Calculated properties

trigonal Ca1 Cu2 La1 Si2 (space group P-3m1, #164) | r2SCAN | unscreened intraband plasma energy 3.67 eV | minimum Drude plasma frequency over polarization directions 1.40 eV | energy of the lowest plasmon mode 13.45 eV | plasmonic FOM (−Re ε/Im ε) at 633 nm 0.14 | fraction of incident sunlight absorbed by an opaque specimen 46 % | visible transmittance T_vis at a film thickness of 10 nm 39 %
SrC (space group C2/m) | r2SCAN+rVV10 | unscreened intraband plasma energy 3.01 eV | minimum Drude plasma frequency over polarization directions 1.24 eV | energy of the lowest plasmon mode 2.51 eV | spectral width of the transmission window above the plasmon 1.05 eV | plasmonic FOM (−Re ε/Im ε) at 633 nm 0.34 | fraction of incident sunlight absorbed by an opaque specimen 51 %
C14 Laves phase MgZn2 | r2SCAN | unscreened intraband plasma energy 5.34 eV | energy of the lowest plasmon mode 12.20 eV | plasmonic FOM (−Re ε/Im ε) at 633 nm 0.77 | fraction of incident sunlight absorbed by an opaque specimen 23 % | visible transmittance T_vis at a film thickness of 10 nm 10 % | spectral width of the hyperbolic regime 0.00 eV
tetragonal Ag2 Sc1 Y1 (space group P4/mmm, #123) | r2SCAN | unscreened intraband plasma energy 4.90 eV | minimum Drude plasma frequency over polarization directions 4.78 eV | energy of the lowest plasmon mode 11.27 eV | plasmonic FOM (−Re ε/Im ε) at 633 nm 0.42 | fraction of incident sunlight absorbed by an opaque specimen 40 % | visible transmittance T_vis at a film thickness of 10 nm 50 %
Mg3Ir2PdIn3 (space group P-62m) | r2SCAN | unscreened intraband plasma energy 5.00 eV | minimum Drude plasma frequency over polarization directions 3.74 eV | energy of the lowest plasmon mode 13.82 eV | plasmonic FOM (−Re ε/Im ε) at 633 nm 0.62 | fraction of incident sunlight absorbed by an opaque specimen 34 % | visible transmittance T_vis at a film thickness of 10 nm 34 %
orthorhombic Co2 Ta3 Ti1 (space group Fmm2, #42) | r2SCAN | unscreened intraband plasma energy 2.83 eV | minimum Drude plasma frequency over polarization directions 2.76 eV | energy of the lowest plasmon mode 19.87 eV | plasmonic FOM (−Re ε/Im ε) at 633 nm 0.07 | fraction of incident sunlight absorbed by an opaque specimen 37 % | visible transmittance T_vis at a film thickness of 10 nm 17 %
rhombohedral Ag1 Ta4 Te8 (space group R-3m, #166) | r2SCAN+rVV10 | unscreened intraband plasma energy 2.78 eV | minimum Drude plasma frequency over polarization directions 1.36 eV | energy of the lowest plasmon mode 17.87 eV | fraction of incident sunlight absorbed by an opaque specimen 58 % | visible transmittance T_vis at a film thickness of 10 nm 55 % | spectral width of the hyperbolic regime 0.00 eV
rhombohedral In1 Mg3 Sc1 (space group R3m, #160) | r2SCAN | unscreened intraband plasma energy 4.20 eV | minimum Drude plasma frequency over polarization directions 3.92 eV | energy of the lowest plasmon mode 11.78 eV | plasmonic FOM (−Re ε/Im ε) at 633 nm 0.38 | fraction of incident sunlight absorbed by an opaque specimen 35 % | visible transmittance T_vis at a film thickness of 10 nm 25 %